First-principles data

Within r2SCAN, AuCuF₆ in R3̄, No. 148 is found to have a m*_DOS (electrons) of 3.7 m_0, an electron effective density of states (Nc) at room temperature of 1.8e+20 cm⁻³, a ΔE to next CB (same spin) of 0.57 eV, a spin splitting between the conduction band edges of 0.56 eV, an effective mass of a hole (m*h) of 0.60 m_0 and a valence-band density-of-states effective mass of 1.7 m_0.